Simulation summary

compound  symmetry  system  theory  result
YSc2Ga2N5  Imm2  -  r²SCAN+D3(BJ)  harmonic average of the effective mass of holes over crystal directions 0.441 m₀
TiSiO4  F-43m  -  SevenNet-l3i5 (machine-learned potential)  E_form -2.90 eV/atom
SnSi3O8  P3m1  -  PBE0@PBE  calculated VBM–CBM gap 5.94 eV
AlGd3C  Pm-3m  (001) in-plane biaxial strain of +1%, no out-of-plane cell relaxation  GGA-PBE  largest local spin magnetic moment μ_spin 6.821 μB; strain energy Es 2.343 meV atom⁻¹; average of the two in-plane principal stresses (tension taken as positive) 1.687 GPa